First-principles data

Task: estimate the SevenNet-0 (machine-learned potential) result for the calcium tantalum oxide CaTaO3 [#140].
Answer: enthalpy of formation -2.83 eV atom⁻¹

Task: estimate the HSE06 result for the calcium tin selenide CaSn2Se3 [#71] (remark: doubtful: it includes the strain energy of another functional's geometry).
Answer: enthalpy of formation -0.98 eV atom⁻¹